At the PET-MAD-S 1.6+D3(BJ) (machine-learned potential) level, Al2GaIn2P5 (space group R3m) shows an average volume per atom of 22.2 Å³/atom.